DFT results

Q: What does PBEsol give for the (11-20) face of Ga3AlN4 (space group P3m1) (film 4.7 angstroms in thickness)?
A: The surface energy is 2.09 J/m2.

Q: What does PBEsol give for RuO2 (space group P42/mnm)?
A: The density of states within about 0.2 eV of the Fermi level is 0.584 states/eV per atom.